Calculations on orthorhombic Cs2TlSb (100) in Imm2 (film thickness 9.2 Å) with r²SCAN yield a computed energy gap of 0.93 eV.

Calculations on orthorhombic Mg2Y2Cu (110) in Ibam (film thickness 11.5 Å) with HSE12 yield a computed energy gap of 0.00 eV.